First-principles data

At the DFT-PBEsol level, K2BaSrI6 (space group R3) (under biaxial strain of -1.5% in the (0001) plane, other dimensions fixed) shows a strain energy of 2.293 meV atom⁻¹ and a mean biaxial stress (tension positive) of -0.522 GPa.
According to DFT (LDA), Al2AsSb (space group P3m1) has a V/N of 25.3 Å3/atom.